Computed values

At the r2SCAN+U level, columbite-type nickel niobate shows a r.m.s. amplitude of vibration of oxygen parallel to the a axis at 298 K of 0.076 Å, an O rms displacement from equilibrium along b, ⟨u_b²⟩^(1/2), at 298 K of 0.077 Å and a root-mean-square displacement of oxygen along the c axis at 298 K of 0.073 Å.

According to r2SCAN+rVV10 and r2SCAN, Ca2TeSe [R-3m] has a Fröhlich coupling constant α for electrons of 1.23, a polaron binding energy E_pol (electron) of 38 meV, an electron effective mass including polaronic renormalisation of 0.48 m₀, a Fröhlich α (holes) of 1.36, a hole-polaron binding energy E_b of 42 meV and a polaronic hole mass of 0.72 m₀.

At the r2SCAN+SOC level, hole carriers in ZnSr2SbN [P21/m] (remark: The undoped crystal's own electrons and holes change the coefficient by 10 μV/K or more up to 10¹⁹ per cm³ at 900 K, and the second set's often at heavier doping and lower temperature too. Those values hang on the gap, and on giving electrons and holes the same relaxation time. r2SCAN usually makes a gap too narrow. HSE06 gives these bands a gap of 1.00 eV) shows a Seebeck coefficient S at room temperature and doping concentration 1e+18 cm⁻³ of 395 uV/K, a Seebeck coefficient S at room temperature and doping concentration 1e+19 cm⁻³ of 207 uV/K and a Seebeck coefficient S at room temperature and doping concentration 1e+20 cm⁻³ of 75 uV/K.

According to DFT (r2SCAN), BaCu2ZrS4 [I222] has a phonon frequency ω of the mode with the highest Raman intensity of 348 cm-1, a % of total integrated Raman intensity in the dominant peak of 49, an absolute Raman efficiency of the dominant peak of 2500 ×10⁻⁹ per cm per sr, a total Raman scattering efficiency S of 5100 ×10⁻⁹ per cm per sr and an average high-frequency dielectric constant ε_∞ of 6.23.

According to r2SCAN+U, Mn2Na14O9 [P-3] has a root-mean-square displacement of sodium along the c axis at 298 K of 0.109 Å, a u_rms of Na perpendicular to c at 298 K of 0.109 Å, a root-mean-square displacement of manganese along the c axis at 298 K of 0.089 Å, a u_rms of Mn perpendicular to c at 298 K of 0.085 Å, a root-mean-square displacement of oxygen along the c axis at 298 K of 0.094 Å and a u_rms of O perpendicular to c at 298 K of 0.094 Å.

At the DFT (r2SCAN) level, Fe2BaOS2 [Pmmn] shows a vibrational free energy at 50 K of 40 meV atom⁻¹, a vibrational free energy at 100 K of 37 meV atom⁻¹, a vibrational free energy at 200 K of 20 meV atom⁻¹, a vibrational free energy at 298 K of -7 meV atom⁻¹, a vibrational free energy at 600 K of -129 meV atom⁻¹ and a vibrational free energy at 1000 K of -350 meV atom⁻¹.

At the r2SCAN+rVV10 level, BiLa3S6 [R-3] (at 300 K) shows a phonon thermal conductivity in the a direction inside one 100 nm grain of 1.7 W/(m K), a lattice contribution to the thermal conductivity along b within one grain of size 100 nm of 1.7 W/(m K) and an intragranular κ_lat along the c axis (grain size 100 nm) of 1.5 W/(m K).

At the DFT (r2SCAN) level, TiYO3F [C2/m] (at 600 K) shows a frequency at 50% cumulative lattice thermal conductivity for 100 nm grains of 80 cm-1 and a frequency at 90% cumulative lattice thermal conductivity for 100 nm grains of 466 cm-1.